Computed values

Crystal, Symmetry, Theory, Result, measured
La4Pt3, "R-3c, no. 167", r2SCAN, bulk modulus 61 GPa, -
S2Ti, "R-3m, no. 166", r2SCAN+rVV10, energy of formation -1.50 eV per atom, "S2Ti (hexagonal, P-3m1): formation enthalpy -407.1 kJ/mol (298 K)"
(15-1)-oriented Ba5Pd3 surface, "C2/m, no. 12", r2SCAN, surface energy 0.42 J/m², -
CuMnO3, P-1, r2SCAN, shear modulus 80 GPa; Young's modulus 208 GPa, -
(110)-oriented D03-ordered AlFe3 surface, -, r2SCAN, adsorption energy of H by r2SCAN -0.77 eV; adsorption energy of CH3 by r2SCAN 0.20 eV; adsorption energy of H less that of CH3 by r2SCAN -0.98 eV, -
TaV, "P6_3/mmc, no. 194", r2SCAN, net moment 0.00 μB per atom, -
SbTeSe, C2/m, optB86b-vdW, energy of formation -0.12 eV per atom, -
Ge2La2Pd5, "R-3m, no. 166", r2SCAN, calculated band gap 0.00 eV, -